Computed values

| Formula | Space group | System | Functional | Remark | Result |
|---|---|---|---|---|---|
| Cd2ZnSe3 | - | (110) film, about 8 Å thick ({21-30} on the underlying hexagonal axes), with S for the outermost Se | LDA | - | EA 4.47 eV |
| WSSe | Pnma, no. 62 | neutral S vacancy (V_S), 24 atoms per supercell, pure elements as reference | N12 | doubtful: it includes the strain energy of another functional's geometry | E_f 3.41 eV |
| Ga2BAs2Sb | Imm2 | - | r²SCAN | - | formation energy per atom -0.17 eV per atom |
| HfMoN | P4/nmm, no. 129 | - | MACE-MPA-0 (machine-learned potential) | - | formation energy per atom -1.17 eV per atom |
| Ba2MgH6 | Fm-3m, no. 225 | (111)-oriented surface, 13.8 Å thick film | GGA-PBEsol | - | ionization potential 3.72 eV |
| SrPdP | P-6m2, no. 187 | (11-20)-oriented surface, 10.2 Å thick film | GGA-PBEsol | - | workfunction 3.58 eV |
| SrMgH4 | Cmc21, no. 36 | (010)-oriented surface, 19.9 Å thick film | HSE06 | - | calculated minimum direct band gap 4.105 eV |
| Fe2CoGe | F-43m, no. 216 | - | GGA-PBEsol | - | atomic volume 11.2 Å³ per atom |
| LaCoC2 | P41, no. 76 | Al atom occupying a Co lattice site (Al_Co), with 25% aluminum | r2SCAN+rVV10 | - | calculated highest occupied to lowest unoccupied eigenvalue gap 0.000 eV |
| Rb2AsOF5 | I4mm | neutral Rb vacancy, 36-atom cell | r²SCAN | - | average nearest-neighbor outward relaxation at the defect site 0.110 Å; maximum host-atom displacement Δr_max 0.213 Å |
| CuAg2TaSSe3 | Cm, no. 8 | - | r²SCAN | - | formation energy per atom -0.57 eV per atom |
| pyrochlore Ca2Ru2O7 | - | Re atom occupying a Ru lattice site (Re_Ru), substituted fraction x = 1/8 | r²SCAN | doubtful: two programs disagree under PBEsol | average DOS within approximately ±0.4 eV of the Fermi level 0.277 states/eV per atom; net spin magnetisation per cell 2.994 μ_B; largest local spin magnetic moment μ_spin 1.486 μ_B |
| Co3PtNi2 | - | thin (001)-oriented layer, thickness ~10 Å, Ru replacing the outermost Co atoms | GGA-PBEsol | - | DOS spin polarization near E_F -27.88 %; largest local spin magnetic moment μ_spin 1.768 μ_B |
| CaZr4Zn5 | P4/mmm, no. 123 | (101)-oriented surface, 9.9 Å thick film | GGA-PBEsol | - | E_surf 1.74 J/m2 |
| BaZrWN4 | P21/m, no. 11 | (100)-oriented surface, 10.9 Å thick film | r2SCAN+SOC | - | EA 3.09 eV |
| Y3Al2 | P4/mbm, no. 127 | neutral Al vacancy (V_Al), supercell of 30 atoms, under yttrium-rich conditions | BEEF-vdW | doubtful: it includes the strain energy of another functional's geometry | E_f 0.91 eV |
| La2RhPtP2 | P-6m2, no. 187 | - | GGA-PBEsol | - | atomic volume 20.3 Å³ per atom |
| MnFeSi | P3m1 | neutral Mn vacancy (8-fold site), 36-atom cell | optPBE-vdW | not the ground state; doubtful: the moment doesn't fit the electron count, so bands are partly filled on this k-mesh | net spin magnetisation per cell 11.14 μ_B; largest local spin magnetic moment μ_spin 2.387 μ_B |
| filled skutterudite LaPt4Ge12 | - | neutral Ge self-interstitial (Ge_i), 34-atom simulation cell | r²SCAN | - | average DOS within approximately ±0.4 eV of the Fermi level 0.344 states/eV per atom |
| SrCaNI | R3m, no. 160 | neutral Sr vacancy (V_Sr), 28-atom simulation cell | HSE06 | - | calculated maximum bandgap in the neighbourhood of the Fermi energy 1.674 eV; calculated highest occupied to lowest unoccupied eigenvalue gap 0.625 eV; net spin magnetisation per cell 2 μ_B; largest local spin magnetic moment μ_spin 0.607 μ_B |
| ordered Ge0.5Si5.5C | Cm, no. 8 | B atom occupying a C lattice site (B_C) (site 1 of 2), substituted fraction x = 1/6 | r2SCAN+SOC | - | average DOS within approximately ±0.4 eV of the Fermi level 0.090 states/eV per atom |
| Pb2Cd2Sn4Te3S5 | Cm, no. 8 | - | PET-OMat-S (machine-learned potential) | - | speed of sound (shear waves, polycrystal) 1.425 km s⁻¹; elastic-constant Debye temperature T_D 155.0 K |
| MnNiSe2O8 | P-3m1, no. 164 | - | HSE06 | not the ground state | calculated maximum bandgap in the neighbourhood of the Fermi energy 3.862 eV; calculated highest occupied to lowest unoccupied eigenvalue gap 3.862 eV; largest local spin magnetic moment μ_spin 4.564 μ_B |
| GeSi3C | R-3m, no. 166 | (11-20)-oriented surface, 3.6 Å thick film | HISS | - | workfunction 4.25 eV |
| Sr4IrPd | C2/c, no. 15 | (001)-oriented surface, 9.6 Å thick film | HSE06 | - | calculated E_g 0.00 eV |
| PtTiNb2S8 | P3m1, no. 156 | - | GFN1-xTB (tight binding) | - | average DOS within approximately ±0.4 eV of the Fermi level 0.911 states/eV per atom |
| Ti2PBi | P63/mmc, no. 194 | (11-20)-oriented surface, 3.6 Å thick film | r2SCAN+SOC | - | workfunction 4.66 eV |
| BaBiO3 | P-1, no. 2 | Pb atom occupying a Bi lattice site (Pb_Bi) (site 2 of 2), substituted fraction x = 1/6 | vdW-DF2 | - | average DOS within approximately ±0.4 eV of the Fermi level 0.128 states/eV per atom |
| TiAu4 | I4/m, no. 87 | - | GGA-PBEsol | - | atomic volume 16.5 Å³ per atom |
| Ag9PdCu6 | R3m | middle pair | r²SCAN | - | energy of the pair relative to the two isolated defects -0.010 eV |
| RuAl5 | I4/mcm | Si substituting for Al (2-fold site), 10% Si | HSE03 | - | average DOS within approximately ±0.4 eV of the Fermi level 0.326 states/eV per atom |
| ScNiSn | Pnma | (100) surface, 13.2 Å film | GGA-PBEsol | - | average DOS within approximately ±0.2 eV of the Fermi level 0.608 states/eV per atom |